With r2SCAN meta-GGA, we obtain for the (110) surface of Au3Ag2 in P4/m (9.0 Å film) a ⟨d_NN⟩ of 2.806 Å, a distance between the top and bottom atomic planes of the slab of 8.029 Å and a minimum atomic pair distance r_min of 2.768 Å.
With r2SCAN meta-GGA, we obtain for the (100) surface of LaRhPdGa2 in P4/nmm (6.5 Å film) a ⟨d_NN⟩ of 2.570 Å, a distance between the top and bottom atomic planes of the slab of 4.896 Å and a minimum atomic pair distance r_min of 2.406 Å.
With r2SCAN meta-GGA, we obtain for the (010) face of Ag2 Cr2 S6 Si1 in C2/m (15.4 Å film) (remark: not the ground state) a ⟨d_NN⟩ of 2.327 Å, a distance between the top and bottom atomic planes of the slab of 13.77 Å and a minimum atomic pair distance r_min of 2.265 Å.
Calculations on a slab cut parallel to the (001) plane of Cu4 Mg1 P2 (about 9 Å thick (on the ordered crystal's own axes), with Cd for the outermost Mg) with DFT (PBEsol) yield a ⟨d_NN⟩ of 2.300 Å, a vertical distance between the top and bottom atoms of 7.901 Å and a distance from a substituted site to the nearest host atom in the film of 2.505 Å.
With DFT (PBEsol), we obtain for the (11-20) face of Ag1 Co1 Ru2 in P3m1 (8.1 Å film) a ⟨d_NN⟩ of 2.489 Å, a distance between the top and bottom atomic planes of the slab of 7.111 Å and a minimum atomic pair distance r_min of 2.317 Å.
Calculations on the (010) face of Ag1 Ga1 Sr2 in Amm2 (9.1 Å film) with r2SCAN meta-GGA yield a ⟨d_NN⟩ of 2.917 Å, a distance between the top and bottom atomic planes of the slab of 6.966 Å and a minimum atomic pair distance r_min of 2.563 Å.
With DFT (PBEsol), we obtain for the (001) face of Co4 Ni1 in Immm (18.3 Å film) a ⟨d_NN⟩ of 2.405 Å, a distance between the top and bottom atomic planes of the slab of 16.91 Å and a minimum atomic pair distance r_min of 2.351 Å.
With HSE06 hybrid DFT, we obtain for the (11-20) face of Hg1 Mg2 S4 Zn1 in P3m1 (9.9 Å film) a ⟨d_NN⟩ of 2.385 Å, a distance between the top and bottom atomic planes of the slab of 8.775 Å and a minimum atomic pair distance r_min of 2.247 Å.
With HSE06 hybrid DFT, we obtain for the (001) face of Br4 Fe1 Tl1 in Pnna (10.1 Å film) (remark: not the ground state) a ⟨d_NN⟩ of 2.511 Å, a distance between the top and bottom atomic planes of the slab of 9.389 Å and a minimum atomic pair distance r_min of 2.337 Å.
With DFT (PBEsol), we obtain for the (100) face of Ni3 Pt4 Sn1 in I4/mmm (5.8 Å film) a ⟨d_NN⟩ of 2.571 Å, a distance between the top and bottom atomic planes of the slab of 4.475 Å and a minimum atomic pair distance r_min of 2.513 Å.
With DFT (PBEsol), we obtain for a slab cut parallel to the (010) plane of Ni2 Sb1 Sn1 (about 10 Å thick (on the ordered crystal's own axes), with In for the outermost Sn) a ⟨d_NN⟩ of 2.522 Å, a vertical distance between the top and bottom atoms of 8.921 Å and a distance from a substituted site to the nearest host atom in the film of 2.574 Å.
With r2SCAN meta-GGA, we obtain for the (110) face of Al1 Ti3 Zn1 in Cmcm (7.6 Å film) a ⟨d_NN⟩ of 2.723 Å, a distance between the top and bottom atomic planes of the slab of 7.133 Å and a minimum atomic pair distance r_min of 2.685 Å.
With r2SCAN meta-GGA, we obtain for the (010) surface of NbW3Mo6 in P21/m (8.9 Å film) a ⟨d_NN⟩ of 2.663 Å, a distance between the top and bottom atomic planes of the slab of 6.779 Å and a minimum atomic pair distance r_min of 2.620 Å.
With HSE06 hybrid DFT, we obtain for the (010) surface of Ga2SSe2 in Cm (7.5 Å film) a ⟨d_NN⟩ of 2.288 Å, a distance between the top and bottom atomic planes of the slab of 7.510 Å and a minimum atomic pair distance r_min of 2.187 Å.
Calculations on the (010) face of Ag5 Au7 in C2/m (8.6 Å film) with r2SCAN meta-GGA yield a ⟨d_NN⟩ of 2.820 Å, a distance between the top and bottom atomic planes of the slab of 7.191 Å and a minimum atomic pair distance r_min of 2.796 Å.
With r2SCAN meta-GGA, we obtain for the (100) face of As1 S3 Sc4 in I4/mmm (7.8 Å film) a ⟨d_NN⟩ of 2.553 Å, a distance between the top and bottom atomic planes of the slab of 5.782 Å and a minimum atomic pair distance r_min of 2.455 Å.